* amorphous InGaZnO4 of low density (5.53 g/cm³), Zn atom (bonded to 4 O; 3.84 Å from the defect) at an O vacancy (charge +2; the missing O was bonded to 1 In and 3 Zn; nearest metals Zn at 2.1 Å, In at 2.2 Å, Zn at 2.7 Å, Zn at 2.8 Å and Ga at 3.3 Å): LAK on r2SCAN geometries (remark: such values missed their lab check; a learned potential made the glass) quadrupole coupling C_Q of ⁶⁷Zn -16.2 MHz